Simulation summary

Q: What does r²SCAN give for the SrMnSbF (1 0 0) surface (space group P4/nmm, no. 129) (terminated by SrMnSbF over SrMnSbF, from the bulk band edges)?
A: The ionisation energy is 3.60 eV.

Q: What does HSE06 give for the Ba3Zn5In2O11 (1 1 0) surface (space group F-43m, no. 216) (terminated by ZnO2 (out of Zn3InO6) over 2 Ba, O, Zn2InO4 (out of Zn3InO6) and Ba2Zn4In2O8, from the bulk band edges)?
A: The ionisation energy is 6.10 eV.

Task: estimate the HSE06 result for the Bi2O2Se (1 1 -1) surface (space group C2/c, no. 15) (terminated by Se over BiO, from the bulk band edges).
Answer: ionisation energy 5.26 eV
As measured, Bi2O2Se (I4/mmm) has an ionisation energy of 5.1 eV (n-type, valence band level).

Task: estimate the r²SCAN result for the Zn2Ge2AsP3 (1 1 -1) surface (space group C2, no. 5) (terminated by ZnGeP2 over ZnGeAsP, from the bulk band edges).
Answer: ionisation energy 5.38 eV

Task: estimate the HSE06 result for the BeZnSi2As4 (1 0 1) surface (space group I-4, no. 82) (terminated by half a plane of As over Be, from the bulk band edges).
Answer: ionisation energy 5.51 eV

Q: What does r²SCAN+rVV10 give for the (011) surface of SrGa2Te4 (space group Cccm) (ending in 2 Te over SrGa2, from the bulk band edges)?
A: The ionisation energy is 5.58 eV.

Task: estimate the HSE06 result for the (10-11) surface of Sr2CaO3 (space group P-3m1) (ending in half a plane of Sr over O and Ca, from the bulk band edges).
Answer: ionisation energy 4.07 eV

Task: estimate the r²SCAN result for the SnGe2Si (0 0 1) surface (space group I-42d, no. 122) (terminated by half a plane of Ge over SnSi, from the bulk band edges).
Answer: ionisation energy 4.58 eV

Q: What does r²SCAN give for the SrCu(OH)4·H2O (1 0 0) surface (space group P2/c, no. 13) (terminated by H over H and O, from the bulk band edges)?
A: The ionisation energy is 4.77 eV.

Task: estimate the HSE06 result for the (110) surface of defect chalcopyrite ZnGa2Se4 (space group I-4) (ending in half a plane of GaSe2 over Se, from the bulk band edges).
Answer: ionisation energy 6.81 eV

Q: What does r²SCAN give for the glaserite-type K3HoV2O8 (01-12) surface (terminated by O over KO, from the bulk band edges) (remark: 4f levels left out)?
A: The ionisation energy is 6.80 eV.

Q: What does r²SCAN give for the (110) surface of SrAl4O7 (space group C2/c) (ending in AlO over O, from the bulk band edges)?
A: The ionisation energy is 6.00 eV.

Task: estimate the HSE06 result for the CaSeO3 (0 0 1) surface (space group P21/c, no. 14) (terminated by O over Ca, from the bulk band edges).
Answer: ionisation energy 6.59 eV

Q: What does r²SCAN give for the GaN (10-10) surface (terminated by GaN over GaN, from the bulk band edges)?
A: The ionisation energy is 5.97 eV.
In the lab, GaN (P63mc) shows an ionisation energy of 7.5 eV (p-type; sum of electron affinity and band gap).

Q: What does HSE06 give for the (0001) surface of BiGaTeO6 (space group P312) (ending in half a plane of Bi over 3 O, from the bulk band edges)?
A: The ionisation energy is 5.79 eV.

Task: estimate the HSE06 result for the (001) surface of Ba3BAsS7 (space group Pnma) (ending in half a plane of S over As, from the bulk band edges).
Answer: ionisation energy 6.26 eV